DFT results

r2SCAN predicts that monoclinic RuRh (C2/m, no. 12) has a net magnetic moment μ of 0.00 μ_B/atom.

r2SCAN predicts that a (10-4)-oriented surface of triclinic Ag5CuV2O8 (P1, no. 1) has a surface energy of 0.46 J/m².

r²SCAN+rVV10 predicts that a (100)-oriented surface of tetragonal MgZnSn2As4 (I-4, no. 82) has a surface energy of 0.95 J/m².

r2SCAN predicts that tetragonal CdInAlSnN4 (I-4, no. 82) has a shear modulus of elasticity of 67 GPa and a Young's modulus of 176 GPa.

r²SCAN+D4 predicts that trigonal TaBN (P-3m1, no. 164) has an atomic volume of 11.4 A^3/atom.

HSE06 gives GdTiTaO6 (P21/c) a calculated minimum vertical gap between the valence and conduction bands of 5.18 eV.

r²SCAN+rVV10 with independent particles and HSE06's gap, at 589 nm gives monoclinic Mg5Cd3Hf4O16 (C2, no. 5) (gap: HSE06, wavelength: 589, thickness: 500) a n at 589 nm (for ħω < direct E_g) of 1.92 and a double refraction at 589 nm (if that is longer than the direct-gap wavelength) of 0.009.

r²SCAN+rVV10 gives orthorhombic RbAsS6 (Pmn21, no. 31) an E_f of -0.35 eV/atom.

r2SCAN gives cubic La3In5O12 (Ia-3d, no. 230) an atomic volume of 14.9 A^3/atom.

HSE06 predicts that orthorhombic Zn2SiO4 (Pbca, no. 61) has a net magnetic moment μ of 0.00 μ_B/atom.

LDA against the same mixture relaxed again gives hexagonal CsBa11Th4Au24Zn8 (P6/mmm, no. 191) (compare: mixture) a ΔE_LDA vs. competing-phase mixture of 13 meV/atom.

r2SCAN gives LiSr2TcO6 (I4/m) a bulk modulus of 99 GPa.

r²SCAN+rVV10 predicts that a (101)-oriented surface of tetragonal Cs3MgCl5 (I4/mcm, no. 140) has a surface energy of 0.25 J/m².

r2SCAN gives G-phase Fe6Ni16Si7 an atomic volume of 11.3 A^3/atom.

HSE06 predicts that Ba2CaH6 (Pnma) has a calculated band gap E_g of 3.55 eV.

HSE06 predicts that orthorhombic Sb(TeO3)Cl (Pnma, no. 62) has a calculated minimum vertical gap between the valence and conduction bands of 4.58 eV.